MACE-MPA-0 (machine-learned potential) run on BaNi2AsP (space group I4mm) (remark: without LO-TO splitting) finished: top optical phonon = 283 cm⁻¹